With r2SCAN, we obtain for CeAg₃F₇ in Cm a calculated band gap of 0.91 eV. Calculations on Cu₃V₄Te₈ in R3m with r2SCAN yield a calculated band gap of 0.00 eV. With r2SCAN, we obtain for Sr₃ZrSi₂O₉ in P2₁/c a shear modulus μ of 55.1 GPa, an elastic modulus of 141 GPa, a transverse contraction ratio of 0.28, a D_calc of 4.27 g/cm³, a bulk modulus B of 104 GPa and a universal anisotropy factor A_U of 0.10. With r2SCAN, we obtain for Ni₂AuAl in P4/mmm a shortest Ni–Al bond length of 2.44 Å and a shortest Ni–Au bond length of 2.68 Å. With r2SCAN, we obtain for HgPd₂PtO₆ in Cmmm a 5d-projected local density of states at the Fermi level per eV per mercury atom of 0.013, a 4d-projected local density of states at the Fermi level per eV per palladium atom of 0.22, a 5d-projected local density of states at the Fermi level per eV per platinum atom of 0.43 and a 2p-projected local density of states at the Fermi level per eV per oxygen atom of 0.084. With HSE06, we obtain for RbPuWO₆ in Imma a calculated band gap of 2.37 eV. Calculations on Ca₂ZnIrO₆ in C2/m with r2SCAN yield a V/N of 11.6 Å3/atom. Calculations on K3UI2Br6 in C2/m with r2SCAN+U yield a U-projected spin moment magnitude from a calculation with spin-orbit coupling of 1.22 μ_B and a total spin mag. moment incl. SO coupling of 0.95 μB per formula unit. With r2SCAN, we obtain for ScTi₅C₆ in C2/m a shortest Ti–C bond length of 2.13 Å and a shortest Sc–C bond length of 2.25 Å. Calculations on CaGeS2 in Pmn21 with r2SCAN yield an E(VB) − E(VB−1) of 0.06 eV. With r2SCAN, we obtain for Cs₂Li₃AlO₄ in Ibam a V/N of 14.6 Å3/atom. With r2SCAN+U, we obtain for NiTiF6 in R-3 a linear pressure coefficient of E_g of -39.6 meV/GPa, a calculated V(dE_g/dV) of 0.74 eV, a calculated direct-gap volume deformation potential a_V of 0.66 eV, a d(log moment)/d(log volume) of -0.01 and a bulk modulus B of 18.7 GPa. Calculations on C10H18AgN3O6 in P-1 with r2SCAN+rVV10 yield an electric field gradient (EFG) V_zz at silver nuclei of -19.6 ×10²¹ V/m² and an asymmetry parameter η of the Ag EFG tensor of 0.54. With r2SCAN, we obtain for SrMgAg₄Sn₂ in R3̄m an unscreened free-carrier plasma energy ħω_p of 4.63 eV, a smallest eigenvalue of the unscreened plasma frequency tensor of 3.25 eV, a lowest plasmon energy of 10.80 eV, a localised surface plasmon Q factor (−ε_1/ε_2) for 633 nm light of 0.06, a percentage of solar radiation absorbed by an opaque slab of 39 % and a visible transmittance T_vis at a film thickness of 10 nm of 22 %. With r2SCAN+rVV10, we obtain for Ga₂ZrI₆ in R3̄ a number of electrons in occupied 4s states per Ga atom of 1.9, a band center ε_4s − E_VBM of occupied Ga states of -3.81 eV, a number of electrons in occupied 4p states per Ga atom of 1.2, a number of electrons in occupied 4d states per Zr atom of 2.7, a number of electrons in occupied 5p states per I atom of 5.2 and a band center ε_5p − E_VBM of occupied I states of -2.71 eV. With r2SCAN, we obtain for ScTaB₃ in Cmcm an elastic stiffness C44 of 231 GPa, an elastic stiffness C55 of 249 GPa and an elastic stiffness C66 of 225 GPa. Calculations on TaMo7 in Immm with r2SCAN yield an elastic stiffness C44 of 158 GPa, an elastic stiffness C55 of 97.8 GPa and an elastic stiffness C66 of 102 GPa. With r2SCAN, we obtain for GaTi₅S₈ in C2/m a ρλ along the worst axis of 115 ×10⁻¹⁶ Ω m². With r2SCAN, we obtain for Ti₂CAs in P6₃/mmc a shear modulus μ of 79.4 GPa, an elastic modulus of 208 GPa, a transverse contraction ratio of 0.31, a D_calc of 5.72 g/cm³, a bulk modulus B of 181 GPa and a universal anisotropy factor A_U of 2.1. With r2SCAN+U, we obtain for NiNb₂O₆ in P1̄ an effective mass m_n* for electrons 18° away from [111̄] of 2.1 m₀, an effective mass m_n* for electrons 30° away from [111] of 2.5 m₀ and an effective mass m_n* for electrons 16° away from [11̄0] of 8.8 m₀. Calculations on In₂PaTaO₈ in Cmmm with r2SCAN yield a number of electrons in occupied 5f states per Pa atom of 1.5, a band center ε_5f − E_VBM of occupied Pa states of -1.88 eV, a number of electrons in occupied 5d states per Ta atom of 2.3, a band center ε_5d − E_VBM of occupied Ta states of -3.51 eV, a number of electrons in occupied 2p states per O atom of 4.8 and a band center ε_2p − E_VBM of occupied O states of -2.23 eV. Calculations on CsHoS₂ in R3̄m with r2SCAN+rVV10 (remark: 4f levels left out) yield an E_hull of 0.0 meV atom⁻¹ and a D_calc of 5.33 g/cm³. With r2SCAN, we obtain for TiW₂ in I4/mmm an interband imaginary permittivity ε″ at 3 eV of 21 and an interband imaginary permittivity ε″ at 5 eV of 24. Calculations on Ca₂YMoO₆ in P2₁/c with r2SCAN+U yield an elastic stiffness C44 of 70.6 GPa, an elastic stiffness C55 of 62.9 GPa, an elastic stiffness C66 of 88.7 GPa, an elastic stiffness C15 of 1.5 GPa, an elastic stiffness C25 of -10.0 GPa and an elastic stiffness C35 of 4.6 GPa.